Relaxed structures from a DFT study of a neutral In atom on Si's site in H-covered Si(001)-2×1, strained by −3.0% in its plane

They can include metastable forms, forms that only their symmetry keeps from distorting, and reference structures, such as a clean host or a free molecule. Many lattices were held, and may come from another functional. Learned potentials proposed many of the starting structures, and made any amorphous part.

A slab (48 H, 1 In and 223 Si atoms, net moment 1 μB), relaxed in r2SCAN+rVV10 with the first 64 atoms held:
272
Lattice="14.9135 0 0 0 14.9135 0 0 0 32.5" pbc="T T F"
H 1.111 1.864 6
H 2.618 1.864 6
H 4.839 1.864 6
H 6.346 1.864 6
H 8.568 1.864 6
H 10.074 1.864 6
H 12.296 1.864 6
H 13.803 1.864 6
H 1.111 5.593 6
H 2.618 5.593 6
H 4.839 5.593 6
H 6.346 5.593 6
H 8.568 5.593 6
H 10.074 5.593 6
H 12.296 5.593 6
H 13.803 5.593 6
H 1.111 9.321 6
H 2.618 9.321 6
H 4.839 9.321 6
H 6.346 9.321 6
H 8.568 9.321 6
H 10.074 9.321 6
H 12.296 9.321 6
H 13.803 9.321 6
H 1.111 13.049 6
H 2.618 13.049 6
H 4.839 13.049 6
H 6.346 13.049 6
H 8.568 13.049 6
H 10.074 13.049 6
H 12.296 13.049 6
H 13.803 13.049 6
Si 0 1.864 6.993
Si 3.728 1.864 6.993
Si 7.457 1.864 6.993
Si 11.185 1.864 6.993
Si 0 5.593 6.993
Si 3.728 5.593 6.993
Si 7.457 5.593 6.993
Si 11.185 5.593 6.993
Si 0 9.321 6.993
Si 3.728 9.321 6.993
Si 7.457 9.321 6.993
Si 11.185 9.321 6.993
Si 0 13.049 6.993
Si 3.728 13.049 6.993
Si 7.457 13.049 6.993
Si 11.185 13.049 6.993
Si 0 0 8.38
Si 3.728 0 8.38
Si 7.457 0 8.38
Si 11.185 0 8.38
Si 0 3.728 8.38
Si 3.728 3.728 8.38
Si 7.457 3.728 8.38
Si 11.185 3.728 8.38
Si 0 7.457 8.38
Si 3.728 7.457 8.38
Si 7.457 7.457 8.38
Si 11.185 7.457 8.38
Si 0 11.185 8.38
Si 3.728 11.185 8.38
Si 7.457 11.185 8.38
Si 11.185 11.185 8.38
Si 1.865 0 9.762
Si 5.592 0 9.769
Si 9.322 0 9.762
Si 13.048 0 9.769
Si 1.865 3.728 9.763
Si 5.592 3.728 9.769
Si 9.321 3.728 9.762
Si 13.049 3.728 9.769
Si 1.865 7.457 9.762
Si 5.592 7.457 9.769
Si 9.322 7.457 9.762
Si 13.048 7.457 9.769
Si 1.864 11.186 9.763
Si 5.592 11.185 9.769
Si 9.321 11.185 9.762
Si 13.049 11.185 9.769
Si 1.865 1.864 11.147
Si 9.321 1.864 11.146
Si 1.864 5.592 11.146
Si 9.321 5.592 11.146
Si 1.864 9.321 11.146
Si 9.321 9.321 11.146
Si 9.321 13.05 11.146
Si 1.865 13.05 11.147
Si 5.592 1.864 11.158
Si 13.048 1.864 11.158
Si 5.592 5.593 11.158
Si 13.048 5.592 11.157
Si 5.592 9.321 11.158
Si 13.048 9.321 11.158
Si 5.592 13.049 11.158
Si 13.048 13.05 11.158
Si 0.005 1.863 12.538
Si 3.722 1.864 12.54
Si 7.463 1.864 12.538
Si 11.177 1.864 12.54
Si 0.006 5.593 12.537
Si 3.721 5.593 12.54
Si 7.463 5.593 12.538
Si 11.178 5.593 12.539
Si 0.006 9.321 12.538
Si 3.721 9.321 12.539
Si 7.463 9.321 12.538
Si 11.178 9.321 12.54
Si 0.005 13.05 12.538
Si 7.463 13.05 12.538
Si 11.177 13.05 12.54
Si 3.722 13.05 12.54
Si 0.008 0 13.926
Si 3.72 0 13.929
Si 7.468 0 13.926
Si 11.173 0 13.928
Si 0.008 3.728 13.924
Si 3.715 3.728 13.927
Si 7.467 3.728 13.925
Si 11.171 3.729 13.927
Si 0.009 7.457 13.925
Si 3.716 7.457 13.927
Si 7.467 7.457 13.926
Si 11.173 7.457 13.927
Si 0.008 11.186 13.925
Si 3.715 11.186 13.926
Si 7.468 11.185 13.926
Si 11.171 11.185 13.926
Si 1.863 0 15.331
Si 5.596 0 15.296
Si 9.32 0 15.336
Si 13.047 0 15.294
Si 1.861 3.728 15.334
Si 5.592 3.729 15.29
Si 9.319 3.729 15.337
Si 13.047 3.728 15.291
Si 1.862 7.457 15.334
Si 5.592 7.457 15.292
Si 9.32 7.456 15.335
Si 13.048 7.457 15.292
Si 1.861 11.186 15.334
Si 5.592 11.186 15.29
Si 9.319 11.185 15.337
Si 13.047 11.186 15.291
Si 1.863 1.863 16.728
Si 5.596 1.867 16.674
Si 9.321 1.864 16.732
Si 13.047 1.865 16.672
Si 1.861 5.592 16.728
Si 5.592 5.592 16.67
Si 9.321 5.593 16.733
Si 13.049 5.592 16.67
Si 1.862 9.322 16.728
Si 5.593 9.322 16.67
Si 9.322 9.32 16.732
Si 13.049 9.322 16.67
Si 5.595 13.047 16.674
Si 9.321 13.049 16.733
Si 13.047 13.049 16.672
Si 1.863 13.052 16.728
Si 3.758 1.863 18.085
Si 7.43 1.87 18.094
Si 11.214 1.867 18.092
Si 14.883 1.863 18.087
Si 3.757 5.592 18.084
Si 7.425 5.594 18.088
Si 11.217 5.593 18.088
Si 14.882 5.593 18.088
Si 3.757 9.322 18.083
Si 7.426 9.322 18.088
Si 11.218 9.321 18.088
Si 14.882 9.322 18.087
Si 7.429 13.045 18.094
Si 11.214 13.047 18.092
Si 3.758 13.052 18.084
Si 14.882 13.052 18.086
Si 3.774 0 19.476
Si 7.412 0.001 19.478
Si 11.233 0 19.477
Si 14.867 0.001 19.478
Si 3.771 3.727 19.471
Si 7.421 3.736 19.487
Si 11.228 3.732 19.481
Si 14.87 3.726 19.472
Si 3.77 7.457 19.47
Si 7.411 7.458 19.478
Si 11.236 7.457 19.475
Si 14.868 7.458 19.474
Si 3.771 11.187 19.469
Si 7.421 11.179 19.487
Si 11.228 11.182 19.481
Si 14.871 11.189 19.472
Si 1.865 0 20.776
Si 9.323 0 20.774
Si 1.865 3.729 20.774
Si 9.327 3.753 20.797
Si 1.864 7.457 20.774
Si 9.325 7.456 20.769
Si 1.865 11.185 20.773
Si 9.327 11.161 20.797
Si 5.594 0.001 20.95
Si 5.59 3.729 20.941
Si 13.053 3.725 20.944
Si 5.585 7.457 20.942
Si 5.59 11.187 20.939
Si 13.054 11.189 20.944
Si 13.049 0 20.955
Si 13.054 7.457 20.951
Si 1.863 1.865 22.132
Si 9.324 1.869 22.13
Si 1.864 5.593 22.131
Si 1.864 9.322 22.13
Si 1.863 13.049 22.131
Si 9.325 13.044 22.13
Si 9.323 5.624 22.169
Si 9.324 9.289 22.166
Si 5.588 1.869 22.37
Si 13.048 1.866 22.372
Si 5.585 5.592 22.365
Si 13.051 5.584 22.361
Si 5.584 9.324 22.364
Si 13.052 9.33 22.361
Si 5.588 13.046 22.369
Si 13.048 13.048 22.372
Si 0.093 1.865 23.645
Si 3.631 1.865 23.644
Si 7.551 1.872 23.631
Si 11.088 1.87 23.648
Si 0.092 5.592 23.639
Si 3.632 5.593 23.642
Si 7.527 5.634 23.633
Si 0.093 9.321 23.639
Si 3.632 9.32 23.642
Si 7.528 9.285 23.628
Si 0.094 13.048 23.644
Si 3.632 13.048 23.645
Si 7.551 13.042 23.631
Si 11.088 13.044 23.648
Si 11.116 5.624 23.661
Si 11.116 9.291 23.66
Si 0.667 -0.001 24.908
Si 3.06 0 24.908
Si 8.129 0 24.912
Si 10.517 0.001 24.911
Si 0.667 3.731 24.907
Si 3.059 3.73 24.907
Si 10.52 3.747 24.904
Si 8.131 3.757 24.9
Si 0.665 7.457 24.904
Si 3.058 7.457 24.906
Si 0.667 11.182 24.907
Si 3.059 11.183 24.908
Si 8.131 11.158 24.901
Si 10.52 11.167 24.904
Si 10.755 7.458 25.042
In 8.172 7.46 25.447
H 11.704 7.46 26.195
H 0.087 -0.001 26.282
H 3.641 0 26.281
H 7.538 -0.001 26.281
H 11.095 0 26.286
H 0.085 3.73 26.28
H 3.641 3.728 26.28
H 7.547 3.732 26.273
H 11.085 3.732 26.285
H 0.088 7.457 26.279
H 3.638 7.457 26.28
H 0.085 11.183 26.281
H 3.642 11.184 26.28
H 7.545 11.181 26.273
H 11.085 11.181 26.285
H 7.36 7.465 26.962

A slab (48 H, 1 In and 223 Si atoms, net moment 1 μB), relaxed in r2SCAN+rVV10 with the first 64 atoms held:
272
Lattice="14.9135 0 0 0 14.9135 0 0 0 32.5" pbc="T T F"
H 1.111 1.864 6
H 2.618 1.864 6
H 4.839 1.864 6
H 6.346 1.864 6
H 8.568 1.864 6
H 10.074 1.864 6
H 12.296 1.864 6
H 13.803 1.864 6
H 1.111 5.593 6
H 2.618 5.593 6
H 4.839 5.593 6
H 6.346 5.593 6
H 8.568 5.593 6
H 10.074 5.593 6
H 12.296 5.593 6
H 13.803 5.593 6
H 1.111 9.321 6
H 2.618 9.321 6
H 4.839 9.321 6
H 6.346 9.321 6
H 8.568 9.321 6
H 10.074 9.321 6
H 12.296 9.321 6
H 13.803 9.321 6
H 1.111 13.049 6
H 2.618 13.049 6
H 4.839 13.049 6
H 6.346 13.049 6
H 8.568 13.049 6
H 10.074 13.049 6
H 12.296 13.049 6
H 13.803 13.049 6
Si 0 1.864 6.993
Si 3.728 1.864 6.993
Si 7.457 1.864 6.993
Si 11.185 1.864 6.993
Si 0 5.593 6.993
Si 3.728 5.593 6.993
Si 7.457 5.593 6.993
Si 11.185 5.593 6.993
Si 0 9.321 6.993
Si 3.728 9.321 6.993
Si 7.457 9.321 6.993
Si 11.185 9.321 6.993
Si 0 13.049 6.993
Si 3.728 13.049 6.993
Si 7.457 13.049 6.993
Si 11.185 13.049 6.993
Si 0 0 8.38
Si 3.728 0 8.38
Si 7.457 0 8.38
Si 11.185 0 8.38
Si 0 3.728 8.38
Si 3.728 3.728 8.38
Si 7.457 3.728 8.38
Si 11.185 3.728 8.38
Si 0 7.457 8.38
Si 3.728 7.457 8.38
Si 7.457 7.457 8.38
Si 11.185 7.457 8.38
Si 0 11.185 8.38
Si 3.728 11.185 8.38
Si 7.457 11.185 8.38
Si 11.185 11.185 8.38
Si 1.865 0 9.762
Si 5.592 0 9.768
Si 9.321 0 9.762
Si 13.048 0.001 9.768
Si 1.865 3.728 9.763
Si 5.592 3.728 9.769
Si 9.321 3.728 9.762
Si 13.049 3.728 9.769
Si 1.865 7.457 9.762
Si 5.592 7.457 9.769
Si 9.321 7.457 9.762
Si 13.048 7.457 9.769
Si 1.865 11.185 9.762
Si 5.592 11.185 9.769
Si 9.321 11.185 9.762
Si 13.049 11.185 9.769
Si 1.865 1.864 11.147
Si 9.321 1.864 11.146
Si 1.865 5.592 11.146
Si 9.32 5.593 11.146
Si 1.864 9.321 11.146
Si 9.32 9.321 11.146
Si 1.866 13.05 11.145
Si 9.319 13.049 11.145
Si 5.592 1.864 11.158
Si 13.048 1.864 11.159
Si 5.591 5.593 11.158
Si 13.047 5.593 11.158
Si 5.592 9.321 11.158
Si 13.047 9.321 11.159
Si 5.591 13.05 11.157
Si 13.045 13.05 11.157
Si 0.007 1.863 12.538
Si 3.722 1.864 12.54
Si 7.462 1.864 12.538
Si 11.176 1.865 12.54
Si 0.006 5.593 12.536
Si 3.721 5.592 12.54
Si 7.462 5.594 12.538
Si 11.176 5.594 12.539
Si 0.006 9.321 12.538
Si 3.722 9.321 12.54
Si 7.462 9.32 12.539
Si 11.176 9.322 12.54
Si 0.005 13.05 12.532
Si 3.723 13.05 12.541
Si 7.461 13.05 12.538
Si 11.174 13.05 12.538
Si 3.719 0 13.929
Si 7.465 0 13.927
Si 11.168 0 13.927
Si 0.008 3.729 13.923
Si 3.715 3.728 13.927
Si 7.464 3.729 13.925
Si 11.168 3.73 13.926
Si 0.009 7.456 13.924
Si 3.716 7.457 13.927
Si 7.465 7.457 13.927
Si 11.168 7.457 13.927
Si 0.008 11.189 13.922
Si 3.716 11.185 13.928
Si 7.463 11.186 13.926
Si 11.166 11.187 13.926
Si 0.01 14.909 13.923
Si 5.594 0 15.298
Si 9.316 0.001 15.338
Si 1.86 3.729 15.333
Si 5.59 3.729 15.292
Si 9.315 3.73 15.336
Si 13.046 3.729 15.287
Si 1.861 7.457 15.333
Si 5.59 7.456 15.294
Si 9.316 7.456 15.338
Si 13.046 7.456 15.288
Si 1.861 11.191 15.332
Si 5.591 11.185 15.296
Si 9.313 11.186 15.337
Si 13.045 11.188 15.285
Si 1.863 14.91 15.333
Si 13.047 14.909 15.286
Si 1.857 1.862 16.725
Si 5.592 1.867 16.675
Si 9.315 1.866 16.733
Si 13.045 1.86 16.659
Si 1.862 5.593 16.729
Si 5.59 5.592 16.675
Si 9.316 5.592 16.735
Si 13.045 5.592 16.667
Si 1.855 9.327 16.723
Si 5.589 9.32 16.675
Si 9.313 9.321 16.733
Si 13.043 9.324 16.66
Si 5.596 13.049 16.679
Si 9.317 13.049 16.734
Si 13.049 13.049 16.669
Si 1.875 13.05 16.736
Si 3.75 1.861 18.081
Si 7.423 1.875 18.098
Si 11.216 1.864 18.079
Si 14.874 1.863 18.08
Si 3.755 5.593 18.089
Si 7.421 5.592 18.096
Si 11.214 5.592 18.087
Si 14.878 5.594 18.084
Si 3.746 9.327 18.079
Si 7.421 9.312 18.097
Si 11.213 9.319 18.08
Si 14.872 9.325 18.078
Si 7.427 13.049 18.101
Si 11.215 13.049 18.086
Si 14.888 13.049 18.081
Si 3.769 13.051 18.104
Si 3.783 0.009 19.488
Si 7.414 0.008 19.486
Si 11.233 0.002 19.468
Si 14.877 -0.001 19.467
Si 3.762 3.721 19.469
Si 7.41 3.735 19.498
Si 11.225 3.723 19.469
Si 14.853 3.726 19.467
Si 3.757 7.468 19.466
Si 7.408 7.45 19.495
Si 11.22 7.46 19.471
Si 14.852 7.463 19.466
Si 3.783 11.179 19.487
Si 7.414 11.178 19.486
Si 11.232 11.182 19.468
Si 14.875 11.187 19.468
Si 1.868 0.003 20.777
Si 9.328 0.011 20.777
Si 1.846 3.725 20.765
Si 9.331 3.75 20.785
Si 9.325 7.425 20.789
Si 1.844 7.463 20.765
Si 1.867 11.184 20.776
Si 9.328 11.17 20.777
Si 5.57 3.734 20.947
Si 13.038 3.735 20.947
Si 5.565 7.458 20.941
Si 13.037 7.453 20.945
Si 13.056 11.19 20.934
Si 13.057 14.907 20.933
Si 5.604 0.022 20.971
Si 5.603 11.17 20.969
Si 1.873 1.868 22.132
Si 9.342 1.882 22.136
Si 1.765 5.595 22.109
Si 1.869 9.32 22.133
Si 9.339 9.297 22.133
Si 9.332 13.048 22.117
Si 1.869 13.05 22.131
Si 9.288 5.584 22.171
Si 13.069 1.856 22.344
Si 5.458 5.6 22.342
Si 13.064 9.329 22.349
Si 5.607 1.893 22.407
Si 13.008 5.596 22.379
Si 5.602 9.298 22.403
Si 13.059 13.048 22.36
Si 5.591 13.052 22.372
Si 0.097 1.861 23.635
Si 11.13 1.858 23.628
Si 0.036 5.596 23.649
Si 3.522 5.596 23.592
Si 0.095 9.327 23.637
Si 11.121 9.323 23.631
Si 11.101 13.049 23.63
Si 0.099 13.051 23.641
Si 3.635 13.051 23.649
Si 7.56 13.052 23.619
Si 3.633 1.877 23.66
Si 7.591 1.893 23.663
Si 11.065 5.594 23.653
Si 3.631 9.311 23.658
Si 7.586 9.296 23.656
In 7.394 5.596 23.928
Si 0.668 0.002 24.907
Si 3.06 0.004 24.912
Si 10.541 0 24.903
Si 0.632 3.73 24.905
Si 3.021 3.747 24.9
Si 3.021 7.442 24.902
Si 0.632 7.46 24.907
Si 0.668 11.187 24.906
Si 3.06 11.184 24.911
Si 8.15 11.193 24.902
Si 10.535 11.185 24.902
Si 8.156 14.908 24.905
Si 10.641 3.701 24.957
Si 10.621 7.483 24.963
Si 8.293 3.543 25.191
Si 8.27 7.654 25.2
H 0.083 0.002 26.279
H 0.045 3.711 26.276
H 11.358 3.692 26.265
H 3.614 3.79 26.268
H 3.616 7.4 26.269
H 0.045 7.476 26.278
H 11.34 7.49 26.27
H 0.084 11.187 26.279
H 3.637 11.189 26.287
H 7.56 11.194 26.271
H 11.119 11.19 26.274
H 3.636 14.911 26.288
H 7.568 14.902 26.275
H 11.126 14.906 26.275
H 7.85 3.243 26.583
H 7.834 7.978 26.588

A slab (48 H, 1 In and 223 Si atoms, net moment 1 μB), relaxed in r2SCAN+rVV10 with the first 64 atoms held:
272
Lattice="14.9135 0 0 0 14.9135 0 0 0 32.5" pbc="T T F"
H 1.111 1.864 6
H 2.618 1.864 6
H 4.839 1.864 6
H 6.346 1.864 6
H 8.568 1.864 6
H 10.074 1.864 6
H 12.296 1.864 6
H 13.803 1.864 6
H 1.111 5.593 6
H 2.618 5.593 6
H 4.839 5.593 6
H 6.346 5.593 6
H 8.568 5.593 6
H 10.074 5.593 6
H 12.296 5.593 6
H 13.803 5.593 6
H 1.111 9.321 6
H 2.618 9.321 6
H 4.839 9.321 6
H 6.346 9.321 6
H 8.568 9.321 6
H 10.074 9.321 6
H 12.296 9.321 6
H 13.803 9.321 6
H 1.111 13.049 6
H 2.618 13.049 6
H 4.839 13.049 6
H 6.346 13.049 6
H 8.568 13.049 6
H 10.074 13.049 6
H 12.296 13.049 6
H 13.803 13.049 6
Si 0 1.864 6.993
Si 3.728 1.864 6.993
Si 7.457 1.864 6.993
Si 11.185 1.864 6.993
Si 0 5.593 6.993
Si 3.728 5.593 6.993
Si 7.457 5.593 6.993
Si 11.185 5.593 6.993
Si 0 9.321 6.993
Si 3.728 9.321 6.993
Si 7.457 9.321 6.993
Si 11.185 9.321 6.993
Si 0 13.049 6.993
Si 3.728 13.049 6.993
Si 7.457 13.049 6.993
Si 11.185 13.049 6.993
Si 0 0 8.38
Si 3.728 0 8.38
Si 7.457 0 8.38
Si 11.185 0 8.38
Si 0 3.728 8.38
Si 3.728 3.728 8.38
Si 7.457 3.728 8.38
Si 11.185 3.728 8.38
Si 0 7.457 8.38
Si 3.728 7.457 8.38
Si 7.457 7.457 8.38
Si 11.185 7.457 8.38
Si 0 11.185 8.38
Si 3.728 11.185 8.38
Si 7.457 11.185 8.38
Si 11.185 11.185 8.38
Si 1.865 -0.001 9.763
Si 5.592 0 9.768
Si 9.322 -0.001 9.763
Si 13.048 0.002 9.767
Si 1.865 3.728 9.763
Si 5.592 3.729 9.768
Si 9.321 3.728 9.763
Si 13.049 3.727 9.769
Si 1.865 7.457 9.763
Si 5.592 7.457 9.768
Si 9.322 7.457 9.763
Si 13.048 7.457 9.769
Si 1.865 11.186 9.763
Si 5.592 11.185 9.768
Si 9.321 11.186 9.763
Si 13.049 11.183 9.767
Si 1.865 1.864 11.147
Si 9.322 1.864 11.147
Si 1.864 5.593 11.147
Si 9.321 5.593 11.147
Si 1.864 9.322 11.147
Si 9.322 9.322 11.147
Si 1.865 13.049 11.149
Si 9.322 13.05 11.149
Si 5.592 1.864 11.157
Si 13.049 1.863 11.159
Si 5.591 5.593 11.157
Si 13.048 5.593 11.156
Si 5.591 9.321 11.157
Si 13.049 9.321 11.159
Si 5.592 13.05 11.157
Si 13.048 13.049 11.15
Si 0.007 1.863 12.54
Si 3.723 1.864 12.54
Si 7.462 1.864 12.538
Si 11.179 1.864 12.542
Si 0.004 5.593 12.537
Si 3.721 5.594 12.539
Si 7.462 5.594 12.538
Si 11.179 5.594 12.54
Si 0.006 9.322 12.54
Si 3.722 9.322 12.54
Si 7.462 9.321 12.538
Si 11.178 9.322 12.542
Si 0.001 13.05 12.534
Si 3.724 13.05 12.541
Si 7.461 13.051 12.539
Si 11.184 13.05 12.537
Si 3.721 0.001 13.929
Si 7.465 0.001 13.928
Si 0.007 3.729 13.925
Si 3.715 3.729 13.927
Si 7.466 3.729 13.925
Si 11.174 3.73 13.927
Si 0.007 7.457 13.926
Si 3.716 7.458 13.927
Si 7.466 7.457 13.926
Si 11.176 7.457 13.928
Si 0.005 11.189 13.925
Si 3.718 11.186 13.929
Si 7.463 11.186 13.927
Si 11.177 11.189 13.926
Si 0.007 14.91 13.926
Si 11.179 14.911 13.927
Si 5.593 0.002 15.301
Si 13.05 0.006 15.301
Si 1.86 3.73 15.332
Si 5.591 3.729 15.291
Si 9.32 3.729 15.332
Si 13.048 3.73 15.296
Si 1.861 7.458 15.332
Si 5.591 7.458 15.293
Si 9.32 7.457 15.332
Si 13.049 7.457 15.298
Si 1.86 11.195 15.329
Si 5.591 11.185 15.301
Si 9.32 11.193 15.328
Si 13.048 11.181 15.299
Si 1.863 14.907 15.329
Si 9.322 14.906 15.329
Si 1.854 1.859 16.717
Si 5.592 1.871 16.681
Si 9.331 1.857 16.717
Si 13.049 1.872 16.684
Si 1.86 5.594 16.728
Si 5.592 5.593 16.674
Si 9.322 5.593 16.729
Si 13.048 5.593 16.678
Si 1.852 9.331 16.717
Si 5.592 9.317 16.682
Si 9.329 9.329 16.717
Si 13.048 9.316 16.684
Si 9.308 13.049 16.737
Si 1.875 13.051 16.737
Si 5.591 13.05 16.686
Si 13.048 13.05 16.673
Si 3.74 1.859 18.075
Si 7.445 1.858 18.075
Si 11.209 1.872 18.097
Si 14.889 1.873 18.097
Si 3.754 5.594 18.084
Si 7.429 5.593 18.085
Si 11.211 5.593 18.093
Si 14.885 5.593 18.094
Si 3.738 9.33 18.075
Si 7.444 9.33 18.077
Si 11.208 9.314 18.096
Si 14.887 9.315 18.097
Si 7.417 13.05 18.112
Si 3.765 13.051 18.113
Si 11.207 13.05 18.082
Si 14.889 13.051 18.083
Si 3.776 0.015 19.496
Si 7.407 0.015 19.496
Si 14.876 -0.001 19.47
Si 3.744 3.72 19.466
Si 7.442 3.718 19.467
Si 11.216 3.737 19.491
Si 14.883 3.737 19.491
Si 3.742 7.469 19.465
Si 7.439 7.467 19.466
Si 11.216 7.45 19.491
Si 14.88 7.45 19.491
Si 3.777 11.173 19.497
Si 7.406 11.173 19.497
Si 11.221 11.188 19.469
Si 14.876 11.189 19.469
Si 11.221 14.912 19.47
Si 1.862 0.007 20.787
Si 9.321 0.008 20.786
Si 5.593 3.662 20.849
Si 1.866 3.754 20.819
Si 9.32 3.756 20.82
Si 1.864 7.431 20.82
Si 9.318 7.433 20.818
Si 5.59 7.525 20.85
Si 1.862 11.179 20.786
Si 9.321 11.18 20.786
Si 13.05 3.729 20.942
Si 13.048 7.458 20.943
Si 13.048 11.201 20.924
Si 13.048 14.899 20.924
Si 5.592 0.029 20.982
Si 5.591 11.158 20.983
Si 1.859 1.872 22.147
Si 9.325 1.873 22.146
Si 1.857 9.313 22.145
Si 9.323 9.315 22.145
Si 1.866 13.049 22.133
Si 9.319 13.052 22.133
Si 1.854 5.591 22.23
Si 9.334 5.595 22.229
Si 13.05 1.842 22.328
Si 13.048 9.345 22.33
Si 5.593 1.913 22.434
Si 13.049 5.593 22.356
Si 5.59 9.274 22.434
Si 13.049 13.05 22.359
Si 5.592 13.051 22.388
In 5.592 5.593 22.561
Si 0.063 1.848 23.627
Si 11.122 1.851 23.626
Si 0.062 9.336 23.627
Si 11.119 9.339 23.626
Si 0.091 13.049 23.637
Si 3.63 13.049 23.65
Si 11.093 13.052 23.638
Si 3.603 1.905 23.686
Si 7.583 1.909 23.688
Si 0.036 5.59 23.672
Si 11.15 5.595 23.674
Si 3.599 9.279 23.686
Si 7.58 9.283 23.686
Si 7.554 13.054 23.651
Si 3.485 5.59 23.887
Si 7.7 5.597 23.884
Si 3.051 0.003 24.909
Si 8.135 0.007 24.912
Si 10.529 0.002 24.903
Si 0.52 3.697 24.943
Si 10.667 3.701 24.942
Si 0.518 7.485 24.941
Si 10.664 7.489 24.942
Si 0.657 11.186 24.903
Si 3.05 11.181 24.91
Si 8.132 11.185 24.909
Si 10.525 11.189 24.902
Si 0.658 14.911 24.904
Si 2.898 3.682 25.043
Si 8.289 3.689 25.041
Si 2.895 7.499 25.041
Si 8.286 7.506 25.041
H 11.115 -0.001 26.275
H 11.334 3.665 26.275
H 14.766 3.662 26.276
H 11.331 7.527 26.275
H 14.764 7.519 26.274
H 0.072 11.189 26.276
H 3.619 11.191 26.288
H 7.564 11.194 26.288
H 11.11 11.19 26.275
H 0.072 14.909 26.276
H 3.62 14.907 26.288
H 7.567 14.91 26.291
H 3.445 3.6 26.428
H 7.742 3.607 26.426
H 3.442 7.583 26.426
H 7.739 7.587 26.426
